formula & space group & case & theory & remark & result \\
\hline
HfNi4P2 & P42/mnm & dilute S solute & r2SCAN & it replaces P & solution energy referenced to the solute chemical potential at saturation 0.82 eV; volume change of the host lattice 0.3 Å³ per solute atom \\
CuTiGe & Pnma, No. 62 & dilute Ru solute & r2SCAN & it replaces Cu & solution energy referenced to the solute chemical potential at saturation 0.21 eV; volume change of the host lattice 2.7 Å³ per solute atom \\
Mo₅Ge₃ & I4/mcm, No. 140 & dilute Si solute & r2SCAN & it replaces Ge & solution energy referenced to the solute chemical potential at saturation -0.07 eV; volume change of the host lattice -2.7 Å³ per solute atom \\
L12 Cu3Au & Pm-3m & dilute Ta solute & r2SCAN & it replaces Au & solution energy referenced to the solute chemical potential at saturation 1.44 eV; volume change of the host lattice 1.3 Å³ per solute atom \\
C15 Co₂Ti & Fd3̄m, No. 227 & dilute Sn solute & r2SCAN & it replaces Ti & solution energy referenced to the solute chemical potential at saturation 0.41 eV; volume change of the host lattice 3.4 Å³ per solute atom \\
NiTi₅Sb₃ & P6₃/mcm, No. 193 & dilute Si solute & r2SCAN & it replaces Ni & solution energy referenced to the solute chemical potential at saturation -0.12 eV; volume change of the host lattice 1.9 Å³ per solute atom \\
η-carbide-type Fe₃W₃N & - & dilute Ga solute & r2SCAN & it replaces Fe & solution energy referenced to the solute chemical potential at saturation -0.14 eV; volume change of the host lattice 2.0 Å³ per solute atom \\
layered perovskite distrontium iridium tetroxide & - & dilute Te solute & r2SCAN & it replaces Ir & solution energy referenced to the solute chemical potential at saturation 1.81 eV; volume change of the host lattice 6.5 Å³ per solute atom \\
Rh₃La₄ & I4̄3d, No. 220 & dilute Si solute & r2SCAN & it replaces Rh & solution energy referenced to the solute chemical potential at saturation 0.46 eV; volume change of the host lattice 6.7 Å³ per solute atom \\
Bi2Ir2O7 & Fd-3m & dilute Cu solute & r2SCAN & it replaces Bi & solution energy referenced to the solute chemical potential at saturation -0.48 eV; volume change of the host lattice -9.2 Å³ per solute atom \\
Cu3Au-type PtNi₃ & - & dilute Ru solute & r2SCAN & it replaces Pt & solution energy referenced to the solute chemical potential at saturation 0.43 eV; volume change of the host lattice -0.3 Å³ per solute atom; impurity moment μ_imp 1.6 Bohr magnetons \\
W5Si3 & I4/mcm & dilute Mn solute & r2SCAN & it replaces W & solution energy referenced to the solute chemical potential at saturation -0.07 eV; volume change of the host lattice -3.4 Å³ per solute atom; impurity moment μ_imp 2.7 Bohr magnetons \\
L12 AlCu₃ & - & dilute Mn solute & r2SCAN & it replaces Cu & solution energy referenced to the solute chemical potential at saturation 0.33 eV; volume change of the host lattice 3.1 Å³ per solute atom; impurity moment μ_imp 3.5 Bohr magnetons \\
Ni₁₆Ti₆Si₇ G-phase & - & dilute As solute & r2SCAN & it replaces Si & solution energy referenced to the solute chemical potential at saturation 0.24 eV; volume change of the host lattice 2.6 Å³ per solute atom \\
BiNiZr & F4̄3m, No. 216 & dilute Cr solute & r2SCAN & it replaces Bi & solution energy referenced to the solute chemical potential at saturation -0.82 eV; volume change of the host lattice -5.3 Å³ per solute atom \\
B35 SnCo & - & dilute Mn solute & r2SCAN & it replaces Co & solution energy referenced to the solute chemical potential at saturation 0.26 eV; volume change of the host lattice 3.7 Å³ per solute atom; impurity moment μ_imp 3.2 Bohr magnetons \\
PtGe₂ (platinum digermanide) & Pnnm, No. 58 & dilute P solute & r2SCAN & it replaces Ge & solution energy referenced to the solute chemical potential at saturation 0.37 eV; volume change of the host lattice -3.6 Å³ per solute atom \\
monoclinic molybdenum ditelluride & - & dilute Pt solute & r²SCAN+rVV10 & it replaces Mo & solution energy referenced to the solute chemical potential at saturation 0.97 eV; volume change of the host lattice 5.1 Å³ per solute atom \\
Au₂Ag & Immm, No. 71 & dilute Hf solute & r2SCAN & it replaces Ag & solution energy referenced to the solute chemical potential at saturation 0.65 eV; volume change of the host lattice 2.9 Å³ per solute atom \\
Al₃Zr₃C₅ & P6₃/mmc, No. 194 & dilute Au solute & r2SCAN & it replaces C & solution energy referenced to the solute chemical potential at saturation 3.36 eV; volume change of the host lattice 16.4 Å³ per solute atom \\
MgAg2In & Fm-3m & dilute Hf solute & r2SCAN & it replaces Mg & solution energy referenced to the solute chemical potential at saturation 0.76 eV; volume change of the host lattice 2.2 Å³ per solute atom \\
Ti3W & Fm-3m & dilute Si solute & r2SCAN & it replaces W & solution energy referenced to the solute chemical potential at saturation 0.01 eV; volume change of the host lattice 0.1 Å³ per solute atom \\
Nb2CS MAX phase & P63/mmc & dilute Co solute & r2SCAN & it replaces C & solution energy referenced to the solute chemical potential at saturation 0.56 eV; volume change of the host lattice 6.4 Å³ per solute atom \\
Sb₈Te₉ & R3̄m, No. 166 & dilute Si solute & r²SCAN+rVV10 & it replaces Sb & solution energy referenced to the solute chemical potential at saturation 0.66 eV; volume change of the host lattice -14.3 Å³ per solute atom \\
CuPdZrSi₂ & I4̄m2, No. 119 & dilute P solute & r2SCAN & it replaces Si & solution energy referenced to the solute chemical potential at saturation 0.75 eV; volume change of the host lattice -1.4 Å³ per solute atom \\
FeB-type hafnium monosilicide & - & dilute P solute & r2SCAN & it replaces Si & solution energy referenced to the solute chemical potential at saturation 0.92 eV; volume change of the host lattice -1.9 Å³ per solute atom \\
tau7-Al₃Fe₂Si₃ & - & dilute carbon replacing silicon (C(Si)) & r2SCAN & - & solution energy referenced to the solute chemical potential at saturation 3.09 eV; volume change of the host lattice -9.2 Å³ per solute atom \\
purple gold (AuAl₂) & - & dilute Sn solute & r2SCAN & it replaces Al & solution energy referenced to the solute chemical potential at saturation 0.26 eV; volume change of the host lattice 8.4 Å³ per solute atom \\
Ni₂Nb₄N & Fd3̄m, No. 227 & dilute oxygen replacing nitrogen (O(N)) & r2SCAN & - & solution energy referenced to the solute chemical potential at saturation -0.20 eV; volume change of the host lattice -0.1 Å³ per solute atom \\
orthorhombic cobalt diselenide & Pnnm, No. 58 & dilute Ta solute & r2SCAN & it replaces Co & solution energy referenced to the solute chemical potential at saturation 2.16 eV; volume change of the host lattice 13.6 Å³ per solute atom; impurity moment μ_imp -0.2 Bohr magnetons \\
Zr₂Si (dizirconium silicide) & I4/mcm, No. 140 & dilute Sb solute & r2SCAN & it replaces Si & solution energy referenced to the solute chemical potential at saturation 0.46 eV; volume change of the host lattice 9.8 Å³ per solute atom \\
eta-Ta₂N₃ & - & dilute scandium replacing tantalum (Sc(Ta)) & r2SCAN & Another defect let the crystal relax to a form that is 3 meV per atom lower, so the crystal may be unstable, though in a metal so small a gain may come from the sampling of k-points & solution energy referenced to the solute chemical potential at saturation 0.93 eV; volume change of the host lattice 1.4 Å³ per solute atom \\